DFT results

Formula & Case & Method & Remark & Shortest edge length of the pseudo-cubic unit cell [Å] & Median of the three pseudocubic lattice parameters [Å] & Longest edge of the pseudocubic cell [Å] \\
\hline
vacancy-compensated Pbcn-HfO2 containing 12.5 at.% Y and 6.25 at.% Ge on a cation basis with 3.12% of its O sites empty & fully relaxed Hf26Y4Ge2O62 supercell, one special quasi-random structure & DFT-PBEsol & not checked against measurements & 4.970 & 5.184 & 5.679 \\